We ran RPBE on the hafnium tin selenide HfSn₃Se₈ [Pm3̄m, No. 221] and found that its computed bandgap energy is 0.00 eV. When ZnSnO3 [C2/m] is calculated with SevenNet-l3i5 (machine-learned potential), the bulk modulus B0 is 72 GPa. When TaAg3 [Pm-3m] (-1.5% uniaxial strain along [111]) is calculated with GGA-PBE (remark: doubtful), the energy relative to the unstrained structure is 1.392 meV atom⁻¹. When BaPbZr2O6 [Pmm2] (+3% biaxial strain in the (001) plane) is calculated with vdW-DF (remark: doubtful), the hole effective mass (harmonic mean over directions) is 1.681 m_e. When the strontium copper oxide SrCu₂O₂ [I4₁/amd, No. 141] ((110) biaxial strain, ε = -2%) is calculated with PET-OMat-S (machine-learned potential), the energy relative to the unstrained structure is 5.182 meV atom⁻¹ and the avg. in-plane stress (+ = tension) is -2.773 GPa. We ran HSE03 on GeSb₂Se₄ [I4̄m2, No. 119] (at p = 1 GPa) (remark: doubtful: the step to a band edge, which was taken from another method's bands, may not hold here) and found that its computed bandgap energy is 0.00 eV. When a 2D form of stannic selenide (under an in-plane biaxial strain of -1.2%) is calculated with SevenNet-0+D3(BJ) (machine-learned potential) (remark: without LO-TO splitting), the highest Γ-point phonon frequency is 202 cm-1. We ran LDA on Ni4GeSi3 [Amm2] (+1.5% biaxial strain in the (001) plane, other dimensions held) and found that its near-Fermi-level density of states (DOS, window half-width ≈ 0.2 eV) is 0.287 states/eV per atom, its energy relative to the unstrained structure is 6.276 meV atom⁻¹ and its avg. in-plane stress (+ = tension) is 5.667 GPa.